With hybrid DFT (HSE06), we obtain for an N vacancy with added O near the interface of Si3N4 on the polar faces of GaN (interface 1, GaN (0001) (Ga face)/amorphous Si3N4, d = 1.5 Å into the Si3N4) (remark: one site in one model; the defect moves or rebonds away from this site; not checked against measurements) a passivation reaction energy relative to O2 molecules, with the Fermi level at GaN midgap (negative if exothermic) of -4.97 eV and a passivation reaction energy (negative if exothermic) from H2O, releasing H2 (Fermi level at mid-gap of GaN) of -2.35 eV.